DFT results

formula & system & theory & remark & quadrupole coupling C_Q of ¹¹⁵In [MHz] & field-gradient asymmetry η \\
\hline
low-density a-InGaZnO$_4$ (ρ = 5.24 g/cm³) & In atom (neighbours O at 2.15, 2.23, 2.25, 2.30 and 2.47 Å; H at 1.75 Å; nearest metal Zn at 2.96 Å; 1.75 Å from the defect) at interstitial H (charge -1; as H on metal; nearest metals In at 1.7 Å, Ga at 2.7 Å, Zn at 3.0 Å, Zn at 3.3 Å and Ga at 3.5 Å) & HSE06 on r2SCAN geometries & such values missed their lab check, which had only other elements; a learned potential made the glass; usually not the lowest form at this charge; the sign means little, as η is near 1 & -332 & 0.93 \\